DFT results

[r²SCAN+rVV10] triclinic C2 Ge1 N2 S2 in P-1, constrained to the SnC2N2S2 lattice: average nearest-neighbour interatomic distance = 1.409 angstrom, mean distance d_avg of the 2 nearest atoms from the Ge site = 1.964 angstrom
[HSE06] trigonal Cd5 Hg3 S8 in P3m1, biaxially strained by -3% in the (0001) plane, cell otherwise fixed: average nearest-neighbour interatomic distance = 2.502 angstrom, shortest Cd–X distance (X in the first shell) = 2.497 angstrom, longest Cd–neighbour distance in the first coordination sphere = 2.505 angstrom